Calculated properties

- C8H7SbTe2 (P21), (001) in-plane biaxial strain of -1.5%: r²SCAN+D3(BJ) calculated VBM–CBM gap 0.60 eV
- MgZn4SSe4 (R3m), (10-10)-plane biaxial strain: +1.5%, cell clamped out of plane: HSE06 hybrid DFT calculated VBM–CBM gap 2.42 eV